DFT results

## YInSb2S8 (C2/m)
rVV10 results
shear modulus (Hill average): 16.72 GPa
Young's modulus (Hill average): 43.29 GPa
highest zone-centre vibration of the computed cell: 303.0 cm⁻¹
energy of mixing from InSbS4 and YSbS4 in the P2/m structure: 11.10 meV/atom
Poisson's ratio (Hill average): 0.295

## monoclinic N4TaV2Zr (P2/m)
SevenNet-0 (machine-learned potential) results
shear modulus (Hill average): 36.04 GPa
Young's modulus (Hill average): 103.3 GPa
Poisson's ratio (Hill average): 0.433
longitudinal speed of sound in a polycrystal: 5.899 km/s
transverse speed of sound in a polycrystal: 2.021 km/s
elastic Debye temperature: 316.3 K

## monoclinic Pt5Rh (C2/m)
SevenNet-0 (machine-learned potential) results
shear modulus (Hill average): 51.87 GPa
Young's modulus (Hill average): 145.5 GPa
Poisson's ratio (Hill average): 0.402
longitudinal speed of sound in a polycrystal: 4.055 km/s
transverse speed of sound in a polycrystal: 1.639 km/s
elastic Debye temperature: 221.8 K

## cubic NiSn2 (Fm-3m)
MACE-MPA-0 (machine-learned potential) results
shear modulus (Hill average): 24.85 GPa
Young's modulus (Hill average): 67.16 GPa
elastic constant C11: 138.1 GPa
elastic constant C12: 43.82 GPa
elastic constant C44: 15.72 GPa
Poisson's ratio (Hill average): 0.351

## cubic CaPdTe (F-43m)
PBEsol results
shear modulus (Hill average): 32.92 GPa
Young's modulus (Hill average): 85.48 GPa
elastic constant C11: 111.2 GPa
elastic constant C12: 50.44 GPa
elastic constant C44: 34.74 GPa
Poisson's ratio (Hill average): 0.298

## tetragonal GeHfO4 (I41/amd)
MACE-MPA-0+D3(BJ) (machine-learned potential) results
shear modulus (Hill average): 79.49 GPa
Young's modulus (Hill average): 211.7 GPa
elastic constant C11: 363.2 GPa
elastic constant C12: 85.93 GPa
elastic constant C13: 142.3 GPa
elastic constant C33: 443.9 GPa

## cubic CaInLaZn (F-43m)
MACE-MPA-0 (machine-learned potential) results
shear modulus (Hill average): 25.08 GPa
Young's modulus (Hill average): 62.89 GPa
elastic constant C11: 66.70 GPa
elastic constant C12: 30.58 GPa
elastic constant C44: 31.24 GPa
Poisson's ratio (Hill average): 0.254

## monoclinic Al2Bi3Ga3Sb2 (C2)
PET-OMat-S (machine-learned potential) results
shear modulus (Hill average): 23.97 GPa
Young's modulus (Hill average): 59.84 GPa
highest zone-centre vibration of the computed cell: 280.9 cm⁻¹
energy of mixing from Ga3Al2Sb5 and Ga3Al2Bi5 in the C2 structure: 6.790 meV/atom
Poisson's ratio (Hill average): 0.248
longitudinal speed of sound in a polycrystal: 3.498 km/s

## trigonal HfYZr (P3m1)
SevenNet-l3i5 (machine-learned potential) results
shear modulus (Hill average): 18.38 GPa
Young's modulus (Hill average): 50.98 GPa
elastic constant C11: 111.6 GPa
elastic constant C12: 60.97 GPa
elastic constant C13: 54.61 GPa
elastic constant C33: 111.2 GPa

## hexagonal BaGe2Rh3 (P6/mmm)
SevenNet-0 (machine-learned potential) results
shear modulus (Hill average): 41.42 GPa
Young's modulus (Hill average): 111.8 GPa
elastic constant C11: 156.5 GPa
elastic constant C12: 83.77 GPa
elastic constant C13: 117.0 GPa
elastic constant C33: 206.8 GPa

## rhombohedral LaO6Sc3 (R3)
SevenNet-0 (machine-learned potential) results
shear modulus (Hill average): 61.85 GPa
Young's modulus (Hill average): 162.1 GPa
elastic constant C11: 256.2 GPa
elastic constant C12: 125.8 GPa
elastic constant C13: 90.91 GPa
elastic constant C33: 183.5 GPa

## InGa2Al3Sb6 (P3m1)
PBEsol results
shear modulus (Hill average): 26.61 GPa
Young's modulus (Hill average): 67.89 GPa
elastic constant C11: 88.96 GPa
elastic constant C12: 35.28 GPa
elastic constant C13: 24.92 GPa
elastic constant C33: 105.7 GPa

## tetragonal LaPtZn (P4/nmm)
MACE-MPA-0 (machine-learned potential) results
shear modulus (Hill average): 18.41 GPa
Young's modulus (Hill average): 51.04 GPa
elastic constant C11: 96.70 GPa
elastic constant C12: 61.38 GPa
elastic constant C13: 66.67 GPa
elastic constant C33: 91.20 GPa

## tetragonal La6O2Sn3 (I4/mmm)
MACE-MPA-0 (machine-learned potential) results
shear modulus (Hill average): 22.97 GPa
Young's modulus (Hill average): 59.92 GPa
elastic constant C11: 75.81 GPa
elastic constant C12: 45.51 GPa
elastic constant C13: 31.54 GPa
elastic constant C33: 90.83 GPa

## tetragonal ordered Sc0.2Ga0.8N (I4/m)
PET-MAD-S 1.6 (machine-learned potential) results
shear modulus (Hill average): 144.0 GPa
Young's modulus (Hill average): 359.9 GPa
elastic constant C11: 418.7 GPa
elastic constant C12: 157.4 GPa
elastic constant C13: 168.2 GPa
elastic constant C33: 336.8 GPa

## InGa3N2As2 (P3m1)
PET-OMat-S (machine-learned potential) results
shear modulus (Hill average): 22.33 GPa
Young's modulus (Hill average): 60.82 GPa
elastic constant C11: 87.61 GPa
elastic constant C12: 54.22 GPa
elastic constant C13: 63.11 GPa
elastic constant C33: 152.6 GPa

## orthorhombic NiSc (Cmcm)
SevenNet-l3i5 (machine-learned potential) results
shear modulus (Hill average): 14.19 GPa
Young's modulus (Hill average): 40.17 GPa
Poisson's ratio (Hill average): 0.416
longitudinal speed of sound in a polycrystal: 4.367 km/s
transverse speed of sound in a polycrystal: 1.659 km/s
elastic Debye temperature: 219.2 K

## tetragonal BaClO2Y (P4mm)
PBEsol results
shear modulus (Hill average): 19.88 GPa
Young's modulus (Hill average): 52.56 GPa
elastic constant C11: 103.6 GPa
elastic constant C12: 48.63 GPa
elastic constant C13: 36.52 GPa

## AgAl3As2Te2 (P-4m2)
PBEsol results
shear modulus (Hill average): 24.15 GPa
Young's modulus (Hill average): 63.89 GPa
elastic constant C11: 100.9 GPa
elastic constant C12: 29.68 GPa
elastic constant C13: 48.61 GPa

## TiMo3N4 (P-3m1)
PBEsol results
shear modulus (Hill average): 224.1 GPa
Young's modulus (Hill average): 556.1 GPa
elastic constant C11: 613.4 GPa
elastic constant C12: 211.7 GPa
elastic constant C13: 200.8 GPa
elastic constant C33: 776.4 GPa

## tetragonal InZr2 (I4/mmm)
PET-OMAD-S (machine-learned potential) results
shear modulus (Hill average): 32.11 GPa
Young's modulus (Hill average): 86.37 GPa
elastic constant C11: 147.5 GPa
elastic constant C12: 46.62 GPa
elastic constant C13: 76.98 GPa
elastic constant C33: 144.6 GPa

## orthorhombic CdPb2S3 (Immm)
MACE-MPA-0 (machine-learned potential) results
shear modulus (Hill average): 16.29 GPa
Young's modulus (Hill average): 44.28 GPa
Poisson's ratio (Hill average): 0.359
longitudinal speed of sound in a polycrystal: 3.275 km/s
transverse speed of sound in a polycrystal: 1.536 km/s
elastic Debye temperature: 176.1 K

## orthorhombic Al3Zn (Cmmm)
MACE-MPA-0 (machine-learned potential) results
shear modulus (Hill average): 19.96 GPa
Young's modulus (Hill average): 54.91 GPa
Poisson's ratio (Hill average): 0.375
longitudinal speed of sound in a polycrystal: 5.174 km/s
transverse speed of sound in a polycrystal: 2.311 km/s
elastic Debye temperature: 306.5 K

## tetragonal Au2SbSc (I4/mmm)
PET-MAD-S 1.6 (machine-learned potential) results
shear modulus (Hill average): 19.29 GPa
Young's modulus (Hill average): 54.60 GPa
elastic constant C11: 129.6 GPa
elastic constant C12: 95.24 GPa
elastic constant C13: 87.52 GPa
elastic constant C33: 170.5 GPa